Computed values

| Crystal | Symmetry | Functional | L* | Colour parameter a* | Colour coordinate b* | Metric chroma C*<sub>ab</sub> |
|---|---|---|---|---|---|---|
| Co4 Rh1 Ti1 | F-43m | r²SCAN | 80 | 5 | 1 | 6 |